First-principles data

Task: estimate the DFT (LDA) result for HfSSe on ZrS2 with the S plane at the interface (S-Hf-Se upward), sliding from AbC AbC to AbC BcA stacking (sites lettered from the bottom, anions in capitals, strained to a common lattice) (remark: not checked against measurements).
Answer: theoretical interlayer shear strength, sliding out of AbC AbC stacking 566 MPa